With HSE06, we obtain for interstitial Fe (Feᵢ) diffusion in tetragonal germanium(IV) oxide (path: the lowest for long-range travel along one line, charge +2) (remark: a change of spin could lower the barrier; the supercell may bias an open shell's anisotropy; not checked against measurements) a slope of the migration barrier with tensile biaxial strain in the (001) plane of -121 meV/% and a slope of the migration barrier with tensile strain under uniaxial stress along [100] of -33 meV/%.